Simulation summary

formula & space group & theory & lattice constant a [Å] & lattice constant c [Å] & density [g/cm³] & mean distance to the nearest neighbour [Å] \\
\hline
Cd$_{5}$Se$_{2}$Te$_{3}$ & R3m & DFT (PBE) & 4.571 & 55.89 & 5.432 & 2.769 \\